Simulation summary

crystal & symmetry & system & method & remark & ionization potential (IP) [eV] \\
\hline
trigonal As₃GaIn₃P & P3m1 & (11-20)-oriented surface, 6.3 Å film & PBEsol & - & 5.30 \\
monoclinic GaInP₂ & Cm & (010)-oriented surface, 10.0 Å film & r²SCAN & - & 5.46 \\
orthorhombic O₃VZn & Pnma & (001)-oriented surface, 5.0 Å film & HSEsol & doubtful: this k-mesh is coarse for a metal & 6.40 \\
cubic F₆GeSr & Fm-3m & (110)-oriented surface, 11.9 Å film & PBEsol & - & 8.18 \\
α-AlBr₄Cu & P-42c & (101)-oriented surface, 10.0 Å film & PBEsol & - & 5.70 \\
rhombohedral Cd₄S₄TeZn & R3m & (11-20)-oriented surface, 4.1 Å film & r2SCAN+D3(BJ) & - & 6.09 \\
CaMgS2 & Cmcm & (001) surface, 13.7 Å film & PBEsol & - & 5.12 \\
monoclinic Cu₂SSe₃SiZn & Cm & (010)-oriented surface, 15.4 Å film & LDA & - & 5.50 \\
Sc3NO3 & P21/m & (010) surface, 7.8 Å film & HSE06 & - & 5.12 \\
rhombohedral Cd₄MgS₃Se₂ & R3m & (11-20)-oriented surface, 8.3 Å film & HISS & - & 6.79 \\
tetragonal GaI₅Rb₄ & I4 & (100)-oriented surface, 5.6 Å film & HSE06 & - & 5.54 \\
SnPtSSe3 & Cm & sheet, 1 layer & r2SCAN+rVV10 & doubtful & 5.96 \\
trigonal GaInTe₂ & P-3m1 & isolated sheet, 1 layer & HISS & doubtful & 6.07 \\
tetragonal InO₄P & I-4 & (100)-oriented surface, 5.2 Å film & BEEF-vdW & - & 8.42 \\
scheelite-type BiF₄Li & - & (101)-oriented surface, 14.3 Å film & SCAN+rVV10 & - & 7.30 \\
rhombohedral GeP & R-3m & isolated sheet, 1 layer & HSE06+D3(BJ) & - & 6.25 \\
rhombohedral MoO₁₁Ta₂W & R3m & isolated sheet, 2 layers & optB88-vdW & doubtful & 8.80 \\
FTl & - & (010)-cut slab, about 9 Å thick & HSE06 & - & 5.97 \\
tetragonal As₂GaIn₄Sb₃ & I-4m2 & (100)-oriented surface, 8.9 Å film & r2SCAN+D3(BJ) & - & 4.71 \\
tetragonal Ag₂Cl₃Na & I4/mmm & (100)-oriented surface, 7.8 Å film & MS1 & - & 5.49 \\
monoclinic Al₅As₂P₃ & C2 & (100)-oriented surface, 8.8 Å film & HSE06 & - & 5.58 \\
monoclinic AlInSe₂ & C2/c & (001)-oriented surface, 9.8 Å film & r²SCAN & - & 5.13 \\
tetragonal CdO₃Zn₂ & I-4m2 & (100)-oriented surface, 6.6 Å film & r²SCAN & - & 5.82 \\
trigonal Al₂Se₃ & P3m1 & isolated sheet, 1 layer & rVV10 & doubtful & 6.53 \\
monoclinic Cd₃K₂P₄Sn & Cm & (010)-oriented surface, 8.6 Å film & HISS & - & 4.74 \\
monoclinic S₇SeSn₂Zr₂ & Pm & isolated sheet, 2 layers & r2SCAN+D3(BJ) & doubtful & 6.77 \\
RaCa2Sb2 & P-3m1 & (11-20) surface, 10.3 Å film & HISS+SOC & - & 4.11 \\
orthorhombic CdMg₂S₂Se & Cmc2₁ & (100)-oriented surface, 12.3 Å film & HSE06 & - & 6.81 \\
monoclinic N₂Te₃Y₄ & C2/m & (010)-oriented surface, 6.1 Å film & PBEsol & - & 3.97 \\
tetragonal CdNa₂Se₄Si & I-4 & (100)-oriented surface, 13.4 Å film & HSE06 & - & 6.25 \\
cubic AtTl & Fm-3m & (001)-oriented surface, 14.0 Å film & HISS & - & 5.74 \\
BaNbRhO6 & P312 & (11-20) surface, 7.9 Å film & PBEsol & - & 5.74 \\